Calculated properties

## F-covered Ir(100) at a coverage of 6.8 F atoms/nm², starting from the clean surface, surface unit cell of 1.18 nm²
r2SCAN+rVV10 results
remark: from a provisional projection
mean ICOHP of the intact back bonds to Ir before the modification (surface Ir bonded to 1 F of the added atoms): -1.62 eV
mean ICOHP of the intact back bonds to Ir after the modification (surface Ir bonded to 1 F of the added atoms): -1.53 eV